Computed values

formula	symmetry	method	mean interband ε2 from 800 to 2500 nm
LaCeRu2Sn2	Cm	r²SCAN	29
La5NiSn2	Pbam, no. 55	r²SCAN	33
ScFeRu2C	P4/mmm, no. 123	r²SCAN	30
MoGaGe	P3212, no. 153	r²SCAN	17
Hf2Pt3Cu	P4mm, no. 99	r²SCAN	16
Y2Pt6B	R-3m, no. 166	r²SCAN	28
Hf4AlGeN2	P-6m2, no. 187	r²SCAN	36
Sr3Au5	Cmcm	r²SCAN	31
CoBe3	I4/mmm	r²SCAN	13
FePd2Ag	P4/mmm, no. 123	r²SCAN	28
RhPdSb4	P21/c, no. 14	r²SCAN	27
Sn4TeSe4	I4/m, no. 87	r2SCAN+rVV10	13